Simulation summary

With r2SCAN with HSE06 band edges, we obtain for antisite Ti on the Sr sublattice in SrTiO3 (strontium titanium trioxide) (R-3c, #167) (remark: further charges may be stable; By its imaginary polar vibration the perfect crystal would distort at 0 K, and these numbers are for the undistorted form) a transition level below conduction band (+2/+1) of 0.62 eV.

Calculations on antisite Ca on the Ba sublattice in double perovskite Ba2CaTeO6 with r2SCAN with HSE06 band edges yield a transition level below conduction band (0/-2) of 0.69 eV.

With DD-RSH-CAM, we obtain for a Ti dopant on an Al site in TlAlSiO4 (Pnma, #62) (remark: further charges may be stable) a transition level below conduction band (+1/0) of 1.45 eV.

With r2SCAN with HSE06 band edges, we obtain for a vacancy on the O sublattice in monoclinic strontium metaniobate (site multiplicity 4, Wyckoff letter e, coordinates 0.25 0.14 0.37) (remark: further charges may be stable) a transition level below conduction band (+2/+1) of 0.32 eV.

With DD-RSH-CAM, we obtain for a Nb dopant on a Ti site in Sr2Ti3O8 (strontium titanium oxide) (C2/m, #12) (Wyckoff position 4h (0, 0.27, 0.5)) (remark: further charges may be stable) a transition level below conduction band (+1/0) of 1.41 eV.

With r2SCAN with HSE06 band edges, we obtain for a Ni dopant on a Lu site in LuY3O6 (lutetium yttrium oxide) (C2, #5) (2a site at (0, 0, 0)) (remark: further charges may be stable) a transition level below conduction band (-2/-3) of 0.64 eV.

With r2SCAN with HSE06 band edges, we obtain for F on O's site in LiNb3O8 (Cmcm) (site 4c at 0 0.92 0.25) (remark: further charges may be stable) a transition level below conduction band (+1/0) of 0.18 eV.

With r2SCAN with HSE06 band edges, we obtain for a Co dopant on a Ga site in In3GaO6 (indium gallium oxide) (Ia-3, #206) a transition level below conduction band (0/-1) of 0.15 eV.

With r2SCAN with HSE06 band edges, we obtain for a Tm dopant on a Li site in Li2TaNbO6 (lithium tantalum niobium oxide) (R3, #146) (3a site at (0, 0, 0)) (remark: further charges may be stable; 4f levels left out) a transition level below conduction band (+2/+1) of 0.69 eV.

With r2SCAN with HSE06 band edges, we obtain for antisite Li on the Rb sublattice in Rb2Li2SiO4 (P-1, #2) (2i position, fractional coordinates 0.29, 0.73, 0.02) a transition level below conduction band (0/-1) of 0.11 eV.

With DD-RSH-CAM, we obtain for a Si dopant on a B site in dolomite-type barium titanium borate (remark: further charges may be stable; The perfect crystal gains by a distortion that a defect or a carrier set off in another calculation, so it is probably unstable at 0 K, and these numbers are for the undistorted form) a transition level below conduction band (+1/0) of 1.92 eV.

Calculations on a native Pb interstitial in PbAs2O6 (P-31m, #162) with r2SCAN with HSE06 band edges (remark: further charges may be stable) yield a transition level below conduction band (+1/0) of 0.68 eV.

With r2SCAN with HSE06 band edges, we obtain for a Ni dopant on a Hf site in Hf2(CN2)N2 (P-3m1, #164) a transition level below conduction band (-3/-4) of 0.05 eV.

With r2SCAN with HSE06 band edges, we obtain for an O dopant on a N site in Ba3Ir(CN)3 (P63/m, #176) (remark: further charges may be stable) a transition level below conduction band (+1/-1) of 0.23 eV.

With r2SCAN with HSE06 band edges, we obtain for a La dopant on a Ca site in KCaF3 (potassium calcium trifluoride) (Pnma, #62) a transition level below conduction band (0/-1) of 0.23 eV.

Calculations on a Nb dopant on a Hf site in Hf3GeO8 (I-42m, #121) (Wyckoff position 4d (0, 0.5, 0.25)) with r2SCAN with HSE06 band edges (remark: further charges may be stable) yield a transition level below conduction band (0/-1) of 1.75 eV.